{"compound": "Ca8PdSn2", "space_group": "C2/m", "method": "r²SCAN", "formation enthalpy [eV per atom]": -0.5}
{"compound": "Gd5Sn3", "space_group": "P63/mcm", "method": "r²SCAN", "formation enthalpy [eV per atom]": -0.8}
{"compound": "CsSrMnS4", "space_group": "P21/m", "method": "r2SCAN+rVV10", "formation enthalpy [eV per atom]": -1.3}
{"compound": "Sr3Pm2UP6", "space_group": "C2/m", "method": "r2SCAN+rVV10", "formation enthalpy [eV per atom]": -1.4}
{"compound": "Rh3PtGa", "space_group": "C2/c", "method": "r²SCAN", "formation enthalpy [eV per atom]": -0.3}
{"compound": "AcTiTaO6", "space_group": "C2", "method": "r²SCAN", "formation enthalpy [eV per atom]": -3.5}
{"compound": "Na2NiCl5", "space_group": "P21/m", "method": "r2SCAN+U+rVV10", "formation enthalpy [eV per atom]": -1.3}
{"compound": "La6SnP4", "space_group": "Cmcm", "method": "r2SCAN+rVV10", "formation enthalpy [eV per atom]": -1.5}
{"compound": "Pd8Au2B", "space_group": "Imm2", "method": "r²SCAN", "formation enthalpy [eV per atom]": -0.1}
{"compound": "Ce4NpS10", "space_group": "I4/m", "method": "r²SCAN", "formation enthalpy [eV per atom]": -2.0}
{"compound": "Y3Rh8Pt", "space_group": "R-3m", "method": "r²SCAN", "formation enthalpy [eV per atom]": -0.7}
{"compound": "Fe2Pd9Te", "space_group": "P4/mmm", "method": "r²SCAN", "formation enthalpy [eV per atom]": -0.2}
{"compound": "C16H10BrF3N2O", "space_group": "P-1", "method": "r2SCAN+rVV10", "formation enthalpy [eV per atom]": -0.2}
{"compound": "KBeCrO3", "space_group": "P21/m", "method": "r2SCAN+U", "formation enthalpy [eV per atom]": -2.4}
{"compound": "La8IrZn2", "space_group": "C2/m", "method": "r²SCAN", "formation enthalpy [eV per atom]": -0.3}
{"compound": "Ra4GdMn3O12", "space_group": "R-3m", "method": "r2SCAN+U", "formation enthalpy [eV per atom]": -2.6}
{"compound": "CoFeCl4", "space_group": "P-42c", "method": "r2SCAN+U+rVV10", "formation enthalpy [eV per atom]": -1.1}
{"compound": "TmRe2", "space_group": "P63/mmc", "method": "r²SCAN", "formation enthalpy [eV per atom]": -0.3}
{"compound": "Rh4Pd5Ge4", "space_group": "I4/m", "method": "r²SCAN", "formation enthalpy [eV per atom]": -0.4}
{"compound": "CeCrB4", "space_group": "Pbam", "method": "r²SCAN", "formation enthalpy [eV per atom]": -0.6}
{"compound": "cadmium sulfite-II", "method": "r²SCAN", "formation enthalpy [eV per atom]": -1.3}
{"compound": "ZrTi2", "space_group": "Cmcm", "method": "r²SCAN", "formation enthalpy [eV per atom]": 0.1}
{"compound": "U3Al2Si3", "space_group": "I4cm", "method": "r²SCAN", "formation enthalpy [eV per atom]": -0.4}
{"compound": "Cs2MnPdBr6", "space_group": "Fm-3m", "method": "r2SCAN+U+rVV10", "formation enthalpy [eV per atom]": -1.3}
{"compound": "CaMoF5", "space_group": "P21/c", "method": "r2SCAN+U", "formation enthalpy [eV per atom]": -3.4}
{"compound": "Y5Ir2Sn", "space_group": "I4/mcm", "method": "r²SCAN", "formation enthalpy [eV per atom]": -0.8}
{"compound": "Mg4VPt15", "space_group": "P4/mmm", "method": "r²SCAN", "formation enthalpy [eV per atom]": -0.6}
{"compound": "C8H6Br4", "space_group": "P21/c", "method": "r2SCAN+rVV10", "formation enthalpy [eV per atom]": 0.0}
{"compound": "PbSO3 (lead sulfite)", "space_group": "Pnma", "method": "r²SCAN", "formation enthalpy [eV per atom]": -1.4, "experimental value": "formation enthalpy -657 kJ/mol (298.15 K)"}
{"compound": "MnRh5Pd2", "space_group": "I4/mmm", "method": "r²SCAN", "formation enthalpy [eV per atom]": -0.1}
{"compound": "Na2TlAsS4", "space_group": "Pmn21", "method": "r2SCAN+rVV10", "formation enthalpy [eV per atom]": -0.7}
{"compound": "MgSnTeO6", "space_group": "P-31c", "method": "r²SCAN", "formation enthalpy [eV per atom]": -1.8}